First-principles data

Q: What does RPBE at r2SCAN's lattice give for Zr on Hf's site next to interstitial H in monoclinic HfO2 [P21/c] (charge +1, C1 symmetry)?
A: The bond length H-O (at the defect) is 0.984 Å and the distance H···O (to the nearest acceptor that the defect's H faces) is 1.929 Å.